DFT results

We ran harmonic transition-state theory on r2SCAN+rVV10//rev-vdW-DF2 on the elementary step Ti(NH2)Br* → Ti(NH)Br* + H* at the N/Ti-terminated (100) surface of TiN (remark: the same calculation in rev-vdW-DF2 missed its lab check on barriers; the barrier may be too low, as DFT didn't follow the whole path) and found that its lg(k_fwd/s⁻¹) at 200 °C is 5.2, its lg(k_fwd/s⁻¹) at 300 °C is 6.6, its lg(k_fwd/s⁻¹) at 400 °C is 7.5 and its log10 of the reverse rate coefficient in s⁻¹ per surface site at 300 °C, for unit coverages of the reacting species is 9.5.